- aluminum chloride (AlCl3), atomically thin sheet: r2SCAN meta-GGA calculated min. direct gap 6.309 eV
- Sc5Al3N8 (space group P-6m2): DFT (PBEsol) reciprocal of the direction-averaged inverse hole effective mass 0.383 m_e